HSE06 (partly with r²SCAN force constants) + T-matrix and Boltzmann transport run on α-Al2O3 (#167), Cu-for-Al substitution (Cu_Al), charge state -2, off-center Cu, free-carrier scattering neglected, defect concentration 1×10²⁰ cm⁻³, directionally averaged (remark: the same calculation in r2SCAN missed its lab check on dopants that give free carriers; the defect's scattering is probably a little low; may not be converged in the phonon mesh) finished: phonon thermal conductivity kph at 300 K for a Casimir length of 20 nm = 10.5 W/m-K, phonon thermal conductivity kph at 300 K for a Casimir length of 100 nm = 16.0 W/m-K, phonon thermal conductivity kph at 300 K for a Casimir length of 1000 nm = 22.7 W/m-K
HSE06 (partly with r²SCAN force constants) + T-matrix and Boltzmann transport run on 4H-SiC (P63mc), F on C's site, 4H polytype, hexagonal (h) C site, charge -1, F relaxed off the site, no free-carrier scattering, 1e20 defects/cm³, averaged over directions (remark: the same calculation in r2SCAN missed its lab check on dopants that give free carriers; from a small supercell, whose images affect the defect strongly) finished: lattice thermal conductivity at 300 K with defect scattering from the mass difference only = 456 W/m-K
PBEsol (partly with r²SCAN force constants) + T-matrix and Boltzmann transport run on C (Fd-3m), interstitial B, charge +1, no free-carrier scattering (remark: the same calculation in r2SCAN missed its lab check on dopants that give free carriers; rough, as it's largely extrapolated to long waves; from a small supercell, whose images affect the defect strongly) finished: kL (300 K, defect conc. 1e21 cm⁻³) = 189 W/m-K
PBEsol (partly with r²SCAN force constants) + T-matrix and Boltzmann transport run on wurtzite AlN (#186), W-for-Al substitution (W_Al), direction-averaged, defect charge +3, carrier-phonon scattering not included (remark: the same calculation in r2SCAN missed its lab check on dopants that give free carriers; the defect's scattering is probably a little low; rough, as it's largely extrapolated to long waves) finished: kL (300 K, defect conc. 1e21 cm⁻³) = 20.5 W/m-K
PBEsol (partly with r²SCAN force constants) + T-matrix and Boltzmann transport run on GaInZnO4 (#160), F-for-O substitution (F_O), orientationally averaged, ordered configuration, Ga1Zn3-coordinated O site, defect charge +1, 1×10²⁰ defects per cm³, scattering by free carriers not included (remark: the same calculation in r2SCAN missed its lab check on dopants that give free carriers; the real, disordered material conducts heat much less well) finished: lattice thermal conductivity at 300 K with defect scattering from the mass difference only = 23.2 W/m-K
PBEsol (partly with r²SCAN force constants) + T-matrix and Boltzmann transport run on monoclinic Ga2O3, C-for-O substitution (C_O), triply coordinated O position with two Ga neighbors on tetrahedral sites, C shifts off-site during optimization, much like an interstitial next to a vacancy, +4 charged defects at 1×10²⁶ m⁻³, no scattering by free electrons or holes, mean over directions (remark: the same calculation in r2SCAN missed its lab check on dopants that give free carriers; rough, as an atom is too loosely held to be harmonic) finished: lattice thermal conductivity at 300 K with defect scattering from the mass difference only = 16.9 W/m-K
HSE06 (partly with r²SCAN force constants) + T-matrix and Boltzmann transport run on wurtzite GaN, B-for-Ga substitution (B_Ga), defect conc. 1E20/cm³, charge 0 (remark: the same calculation in r2SCAN missed its lab check; from a small supercell, whose images affect the defect strongly) finished: 300 K lattice thermal conductivity k⊥c = 160 W/m-K, κL ∥ c at 300 K = 153 W/m-K
PBEsol (partly with r²SCAN force constants) + T-matrix and Boltzmann transport run on zinc-blende GaAs (F-43m), I on As's site, charge +2, no free-carrier scattering, 1e20 defects/cm³ (remark: the same calculation in r2SCAN missed its lab check on dopants that give free carriers; the defect's scattering is probably a little low) finished: phonon thermal conductivity kph at 300 K for a Casimir length of 20 nm = 4.75 W/m-K, phonon thermal conductivity kph at 300 K for a Casimir length of 100 nm = 8.42 W/m-K, phonon thermal conductivity kph at 300 K for a Casimir length of 1000 nm = 13.7 W/m-K